The V$_{\mathrm{La}}$–N$_{\mathrm{O}}$ center in hexagonal La$_2$O$_3$ (P-3m1, No. 164) (charge +1, spin 1/2, on the O site with 4 La at a mean 2.39 Å, about C1 symmetry, nucleus: La with 7 O at 2.30 to 2.78 Å, 3.73 Å from the atom with the most spin) was studied in HSE06 hybrid DFT (remark: the isotropic part lacks core polarization), where its isotropic hyperfine constant a$_{iso}$ of ¹³⁹La equals 19.0 MHz and its anisotropic HF constant b of ¹³⁹La (defined by A∥ = a + 2b) equals 2.44 MHz.